| compound | space group | functional | result |
|---|---|---|---|
| RuOsTe4 | P2/m | DFT (r2SCAN) | mean Ru Bader volume 17.8 Å³; mean Os Bader volume 19.8 Å³; mean Te Bader volume 25.4 Å³ |
| SrPtGa2 | Cmcm | DFT (r2SCAN) | mean Sr Bader volume 18.9 Å³; mean Pt Bader volume 27.6 Å³; mean Ga Bader volume 20.4 Å³ |
| cubic Laves phase NbBe2 | - | DFT (r2SCAN) | mean Nb Bader volume 16.5 Å³; mean Be Bader volume 9.1 Å³ |
| BaV2SbO8 | P-3 | r²SCAN+U | mean Ba Bader volume 24.8 Å³; mean V Bader volume 7.9 Å³; mean Sb Bader volume 10.1 Å³; mean O Bader volume 16.8 Å³ |
| C13H14Cl2N2O2RuS | P-1 | r²SCAN+rVV10 | mean Cl Bader volume 31.7 Å³ |
| NiInIO6 | P42nm | DFT (r2SCAN) | mean Ni Bader volume 8.9 Å³; mean In Bader volume 11.2 Å³; mean I Bader volume 8.6 Å³; mean O Bader volume 12.5 Å³ |
| Na4Mn3TaS8 | R-3m | DFT (r2SCAN) | mean Na Bader volume 9.0 Å³; mean Mn Bader volume 11.0 Å³; mean Ta Bader volume 12.1 Å³; mean S Bader volume 28.2 Å³ |
| Ti4InC2Se | P-6m2 | DFT (r2SCAN) | mean Ti Bader volume 9.6 Å³; mean In Bader volume 26.7 Å³; mean C Bader volume 14.0 Å³; mean Se Bader volume 20.8 Å³ |